First-principles data

At the r2SCAN with HSE06 band edges level, Ti2Pd3 on O-terminated diamond(111) (remark: this method failed its lab check) shows an electron barrier height of 3.07 eV and a hole barrier height of 2.23 eV.

At the r2SCAN+rVV10 level, Fm-3m Ca(100) on P42/mnm RuO2(110) shows a work of separation W_sep of 3.50 J m⁻², a minimum interfacial distance of 2.16 Å and a ΔΦ (film relative to the substrate) of -2.64 eV.

According to r2SCAN meta-GGA, a Pt/CdTe(110) Schottky junction has a specific interfacial energy of 0.49 J m⁻².

According to r2SCAN meta-GGA, Ni3Si on 6H-SiC(000-1) has a specific interfacial energy of 1.59 J m⁻².

According to r2SCAN+rVV10, P4/nmm HfSiS(001) on P-31m PbSb2O6(10-12) has a minimum interfacial distance of 2.12 Å and an interface dipole Δ of 0.06 eV.

According to r2SCAN+rVV10 with HSE06 band edges, InTaO4(11-1) [P2/c] on a BaNb2O6(001) [C2221] substrate has a barrier height for holes going from the film to the substrate of -0.26 eV and a barrier height for electrons going from the substrate to the film of 0.76 eV.

According to r2SCAN with HSE06 band edges, a Ti5Si3/GaSb(001) Schottky junction (remark: this method failed a lab check: a barrier's change between two contacts on one III–V crystal; this method failed a lab check: a barrier's change between two nitrides or other such compounds on Si or Ge) has an electron barrier height of 0.45 eV and a hole barrier height of 0.09 eV.

At the r2SCAN+rVV10 level, ZrB2(10-11) [P6/mmm] on ScGe(111) [Cmcm] shows a work of separation W_sep of 2.76 J m⁻², a minimum interfacial distance of 2.26 Å and a ΔΦ (film relative to the substrate) of -0.15 eV.